Calculated properties

Q: What does HSE06+BSE give for orthorhombic magnesium silicon nitride (+1.5% (100) biaxial strain)?
A: The refractive index at 589 nm including excitonic effects is 2.156.

Task: estimate the HSE06+BSE result for Sr3Sc2O5S (space group P4/mmm).
Answer: refractive index at 589 nm including excitonic effects 2.263

Q: What does G0W0+BSE give for calcium metagermanate perovskite (space group #62) (-0.75% (100) biaxial strain)?
A: The refractive index at 589 nm including excitonic effects is 1.947.

Q: What does G0W0+BSE give for tetragonal SrAl$_2$S$_4$ (strontium thioaluminate) (space group #97) (+1.6% (110) biaxial strain)?
A: The refractive index at 589 nm including excitonic effects is 2.201.

Q: What does HSE06+BSE give for monoclinic Sr$_5$BaO$_6$ (space group #12)?
A: The refractive index at 589 nm including excitonic effects is 2.030.

Q: What does G0W0+BSE give for MgIn2ZnF6 (space group Fm-3m)?
A: The refractive index at 589 nm including excitonic effects is 1.972.

Task: estimate the G0W0+BSE result for rhombohedral GaAlN$_2$ (space group #160) (under an applied pressure of 2 GPa).
Answer: refractive index at 589 nm including excitonic effects 2.269

Q: What does HSE06+BSE give for GaAl3N4 (space group C2/m) (-1% biaxial strain in the (001) plane)?
A: The refractive index at 589 nm including excitonic effects is 2.390.

Task: estimate the HSE06+BSE result for tetragonal CaGa$_2$Se$_4$ (calcium selenogallate) (space group #97).
Answer: refractive index at 589 nm including excitonic effects 2.815

Experimentally, SrAl2O4 (P21) has a refractive index of 1.649 (at 589 nm, least principal value).
Task: estimate the HSE06+BSE result for orthorhombic SrAl$_2$O$_4$ (strontium aluminate) (space group #40).
Answer: refractive index at 589 nm including excitonic effects 1.719

Q: What does G0W0+BSE give for AgHS (space group Aem2) (+1.5% biaxial strain in the (100) plane)?
A: The refractive index at 589 nm including excitonic effects is 2.420.

Q: What does HSE06+BSE give for cubic FrCdCl$_3$ (space group #221) (+0.75% [110]/[001] shear strain)?
A: The refractive index at 589 nm including excitonic effects is 2.022.

In the lab, unstrained MgO (Fm-3m) shows a refractive index of 1.74 (mean index).
Q: What does G0W0+BSE give for MgO (magnesium oxide) (uniaxial strain ε = +1% along [001])?
A: The refractive index at 589 nm including excitonic effects is 1.752.

Q: What does HSE06+BSE give for trigonal SrMg$_2$N$_2$ (space group #164) (-1% (0001) biaxial strain)?
A: The refractive index at 589 nm including excitonic effects is 2.683.

Task: estimate the HSE06+BSE result for monoclinic BaSrCdB$_2$O$_6$ (space group #8).
Answer: refractive index at 589 nm including excitonic effects 1.936

In experiments on unstrained Al2O3 (phase not stated), the refractive index is 1.76 (at 500 nm, bulk).
Task: estimate the HSE06+BSE result for rhombohedral Al$_2$O$_3$ (alumina) (space group #160) (lattice parameters set to Ga$_2$O$_3$ values).
Answer: refractive index at 589 nm including excitonic effects 1.825